Computed values

r2SCAN+rVV10//rev-vdW-DF2 predicts that CHCN* → CH* + CN* on Co/Si-terminated CoSi2(110) (remark: not checked against measurements) has a reaction energy relative to isolated adsorbed species, without coadsorbate interactions of 0.13 eV. GGA-PBEsol predicts that a 2-atom Pd cluster on W(110), with half a layer of O in threefold hollows (2×1) (lowest form found, unreacted with the surface) (remark: the same calculation in r2SCAN+rVV10 missed its lab check) has a cluster binding energy per atom vs. separated adatoms on the surface (positive = bound) of 0.08 eV, an E_detach (one atom to an isolated adatom) of 0.16 eV, an energy per atom above the bulk-metal reference of 0.16 eV and a binding energy per atom relative to free atoms (positive = bound) of 4.28 eV. GGA-PBEsol predicts that Na at the bcc Mo Σ5 (310)[001] symmetric tilt GB (1 solute atom per 0.78 nm²) (remark: the same calculation in r2SCAN missed its lab check) has a solute segregation energy to the lowest-energy site from a substitutional site in bulk Mo (negative if bound) of -0.58 eV. HSE06-D3(BJ)//r2SCAN+rVV10 gives the etch step *HfBr3 + HBr(g) → *HfBr3-Br + H (on 1 O), where Br is shared with Hf and Hf (HBr splitting its H-Br bond; once the site has reacted with 3 HBr) on clean amorphous HfO2 surface (in-plane supercell area: 1.19 nm2) (remark: not checked against measurements; a surface atom is also pulled from its site; one patch of a glass that a learned potential made; other bonds change too; the product isn't quite the equation's) a ΔE from the separated reactants to the product of -1.54 eV. r2SCAN with semicore states gives a Zn atom (bonded to 4 O at 1.91 to 2.22 Å) in amorphous oxide of Ga and Zn in the atomic ratio 1:1 (pristine, quenched model 8) (remark: such values missed their lab check; a learned potential made the glass) a zinc-67 quadrupolar coupling C_Q of 27.3 MHz. BEEF-vdW on rescaled rev-vdW-DF2 geometries gives F diffusion toward the bulk at the Pd(111) surface (1.7 F atoms/nm², from the most stable surface site to the most stable site 2.15–4.3 Å below the surface) (remark: not checked against measurements; the saddle leads to a state with a displaced host atom) a zero-point-exclusive overall barrier height of 3.14 eV. DD-PBE0 gives interstitial molecular N2 in amorphous gallium zinc oxide (Ga:Zn = 2:1) (mean over sites next to voids) (remark: a learned potential made the glass; not checked against measurements; a lower hop is often missed; one hop doesn't show how mobile it is) a lowest single-hop migration barrier of N2 in charge state 0 of 1.41 eV. r2SCAN molecular dynamics predicts that the recoil ejection of Al from the surface of clean Al(111) surface after addition of 29.0 H/nm² (kick along the outward normal to the Al atom, which has 6 Al-H and 1 Al-Al bonds to the surface and lies 1.93 Å below the highest atom, 0.83 nm² cell at 0 K) (remark: not checked against measurements) has an outward translational energy of desorbed AlH3 (estimated, 6.317 eV recoil) of 0.15 eV, an outward translational energy of desorbed AlH3 (estimated, 6.504 eV recoil) of 0.57 eV and an outward translational energy of desorbed AlH3 (estimated, 10.84 eV recoil) of 5.57 eV. PBEsol with a finer k-mesh on r2SCAN+rVV10 geometries gives a shorted capacitor of polar (Pca21) HfO2 (001) between Mo(110) electrodes (8 cation planes thick, bcc Mo strained to fit the film, abrupt single-domain model, polarization counted from cubic fluorite, with 1/2 O removed for each outermost cation at its top interface, at the top electrode) (remark: the same calculation in r2SCAN+rVV10 missed its lab check; includes any change in the interface's bonding) a change in electron barrier height on polarisation reversal (pointing away from the electrode minus towards it) of 0.60 eV. r2SCAN+rVV10 on rescaled r2SCAN geometries predicts that O bound to the Ti vacancy in TiRu (Pm-3m) (remark: not checked against measurements) has a log10 of the vacancy-to-host-atom ratio at which half of the oxygen is trapped at 100 °C of -19.0, a log10 of the vacancy-to-host-atom ratio at which half of the oxygen is trapped at 400 °C of -10.9 and a log10 of the vacancy-to-host-atom ratio at which half of the oxygen is trapped at 800 °C of -7.2. r²SCAN predicts that B on Si's site at the Frank partial of vacancy type in Si (Fd-3m) (Burgers vector 1/3⟨111⟩, line along ⟨110⟩, fault plane (111), core structure: 5/7 ring, with every atom fourfold, one defect per 15.4 Å of line) has a nearest-neighbor distance of B at the dislocation core, charge state -1 of 1.99 Å, a Loewdin partial charge of the boron atom at the dislocation core, for overall defect charge -1 of -0.85 e, a distance r from the core center, most stable site, charge state -1 of 4.5 Å and an excess Voronoi volume of its most stable site in the clean dislocation core, for charge state -1 of -9.1 %. B3LYP-D4/C-PCM gives the first intermediate in the aqueous cleavage of the Si-O bond of Si(OH)2F-OH by HF2⁻ with NH4⁺ (3 further explicit waters, etchant at 1 mol/L, its parts already together, associative path; at this point: adduct) a d(Si–O) for the bond to the leaving group of 1.687 Å.